clean Si(111)-(2×2) adatom–rest-atom surface, surface Si atom (bonded to 4 Si, and to O of the adsorbate; 0.2 Å above the adsorbate-free surface's top heavy atom) beside intact adsorbed acetylacetone (enol), coverage = 0.65/nm2; r2SCAN+rVV10 (remark: the real surface's full reconstruction is left out; at best metastable, as a reacted form is lower); smallest bond length d(Si–Si): 2.42 Å; Si-Si bond length (max): 2.61 Å; bond length between surface Si and adsorbate O: 1.71 Å